Computed values

compound  symmetry  system  method  remark  result
gas-phase ion-pair formation e⁻ + CoCp(C2H4)2 → CoCp(C2H4)⁻ + C2H4⁺ + e⁻  -  -  B2GP-PLYP-D3(BJ)//ωB97X-D3(BJ)  not checked against measurements; the double hybrid and the other functionals disagree; spin-contaminated  thermodynamic energy threshold E_thr at 0 K 11.37 eV
O⁻ production by DEA to gas-phase MoOF4 with MoF4 as the neutral fragment  -  -  PBE0-D3(BJ)//ωB97X-D3(BJ)  not checked against measurements  thermodynamic energy threshold E_thr at 0 K 4.26 eV
hydrogenated a-SiCN containing 21 atom % H (Si46N32C26H28 supercell)  -  reaction Si-H + H2O → Si-OH + H2 of one molecule with one Si-H bond, attack at Si with 1 H, 1 N and 2 C nearest neighbors, breaking a typical 1.48 Å bond to H, itself attached to 1 Si  transition-state theory on r²SCAN+rVV10  not checked against measurements; the glass is a bond-switching model; this glass's gap and easiest reactions may be those of defects; no tunnelling or back reaction  intrinsic rate constant at 400 °C with the molecule in place at the bond (log10 of the value in s⁻¹) -0.8; log10(r/s⁻¹) for the per-bond rate r at 400 °C and an equilibrium gas pressure of 1 bar -4.1; intrinsic rate constant at 900 °C with the molecule in place at the bond (log10 of the value in s⁻¹) 4.4; log10(r/s⁻¹) for the per-bond rate r at 900 °C and an equilibrium gas pressure of 1 bar -0.1
Mg substituting for one Mo atom 0.7 Å beneath the stepped Mo(321) surface  -  -  rev-vdW-DF2  -  Δz of Mg from the topmost clean-surface atoms (positive outward) -0.20 Å; Δr(Mg) relative to the lattice site 0.55 Å; d_min(Mg–Mo) 2.84 Å; net Bader charge of Mg 1.31 e; maximum host-atom displacement 0.18 Å
reaction Ru(tmm)(CO)3* → Ru(CH2C(CH)CH2)(CO)3* + H* on Al-terminated RuAl(100)  -  tmm: trimethylenemethane  optB88-vdW//rev-vdW-DF2  this method puts whole depositions too far uphill  ΔE_rxn (species adsorbed separately) -1.30 eV
the gas-phase dissociative ionization e⁻ + MoCl2Br3 → MoCl2Br2⁺ + Br + 2 e⁻  -  -  CCSD(T)//ωB97X-D3(BJ)  not checked against measurements; some of this molecule's thresholds have a large triples correction  thermodynamic energy threshold E_thr at 0 K 9.82 eV
zinc-blende Ge0.5Si0.5  F-43m  substitutional O on the Ge site  r²SCAN with HSE06 band edges  a less sure level  zero-phonon transition energy for hole capture by the q = -1 defect 0.61 eV; reorganization energy for hole capture by the q = -1 defect 0.09 eV; avg. phonon energy (h⁺ capture at q = -1) 29 meV; lower bound on the electron–phonon coupling strength (Huang–Rhys S) for hole capture at defect charge -1 3.2; ΔEb (classical, nonradiative hole capture, q = -1) 0.73 eV; emission bandwidth at 300 K for hole capture by a center of charge -1 0.17 eV
isolated Na⁰–Mn⁰ atom pair  -  for the lowest-energy unrestricted determinant found  scalar-relativistic CCSD(T)  unlike r2SCAN's  net unpaired electron count at an internuclear distance of 0.3 Å 0.00; net unpaired electron count at an internuclear distance of 2 Å 6; net unpaired electron count at an internuclear distance of 2.2 Å 6; net unpaired electron count at an internuclear distance of 2.4 Å 6
LaNiAsO  P4/nmm  r2SCAN structure  r²SCAN + Boltzmann transport with a constant mean free path  not checked against measurements  relative resistivity change in a transverse magnetic field (orbital effect, averaged over three axes, B times mean free path of 100 T nm) 0.43 %; relative resistivity change in a transverse magnetic field (orbital effect, averaged over three axes, B times mean free path of 1000 T nm) 29 %; ordinary (orbital) longitudinal magnetoresistance averaged over three axes at a field–mean-free-path product of 100 T nm 0.21 %; ordinary (orbital) longitudinal magnetoresistance averaged over three axes at a field–mean-free-path product of 1000 T nm 12 %
Sn(NMe2)4 adsorbed on bare Ge(100), with buckled dimers (p(2×2))  -  intact molecule, surface coverage 0.78 nm^-2  ωB97M-V//r²SCAN+rVV10  the same calculation in r2SCAN+rVV10 missed its lab check; at best metastable, as a reacted form is lower in r2SCAN+rVV10  E_ads (negative for stable adsorption) -2.50 eV
gas-phase reaction CoCp(C2H4)2 → Co(C2H4)2 + Cp  -  -  ωB97M(2)//PBE0-D3(BJ)  not checked against measurements; far from the other functionals  BDE_298 410.3 kJ/mol
OH-terminated amorphous HfO2 (6.7 OH nm⁻²)  -  HfI4 adsorbed on a full inhibitor layer of acetic acid (bound by AcOH + OH* → C2H3O2* + H2O; 6.7 per nm²), slab cell with a surface area of 1.19 nm²  HSE06-D3(BJ)//r²SCAN+rVV10  not checked against measurements; one patch of a glass that a learned potential made  energy change on adsorption of the intact molecule (negative if bound) -1.92 eV
cleavage of free TaO2Br⁺ into TaOBr and O with the charge retained on the O fragment  -  -  ωB97M-V//ωB97X-D3(BJ)  not checked against measurements; a ground state's spin is unsure  energy change on dissociation at 0 K 10.27 eV
gaseous P(OEt)2  -  name: diethoxophosphorus  CCSD(T)//ωB97X-D3(BJ)  not checked against measurements  vertical ionization potential 7.33 eV; adiabatic IE 6.21 eV; EA_vert 0.29 eV; adiabatic electron affinity 0.62 eV; anion VDE 0.89 eV
4H-SiC  P63mc  Mn on Si's site, 4H polytype, charge -2, spin 5/2, on the hexagonal site of Si, about C3v symmetry, nucleus: C with 3 Si at 1.81 to 1.82 Å and 1 Mn at 2.07 Å, 2.07 Å from the atom with the most spin  DD-PBE0 on HSE06 geometries  -  isotropic ¹³C hyperfine coupling constant -4.56 MHz; axial component b of the carbon-13 hyperfine tensor (A∥ = a + 2b) 0.99 MHz; Voronoi spin population of the atom 0.045 electrons
cubic BiNiZr  F-43m  structure optimized with r2SCAN  r²SCAN + spin-orbit coupling  -  resistivity–mean free path product, constant-λ approximation 14.1 ×10⁻¹⁶ Ω m²